Computed values

At the DFT (r2SCAN) level, the (11-20) surface of TaW2MoP4 (P-6m2) (4.8 Å film) shows an average nearest-neighbor distance ⟨dNN⟩ of 2.423 Å, a film thickness measured between the outermost atomic centers of 3.730 Å and a minimum distance between any two atoms of 2.333 Å.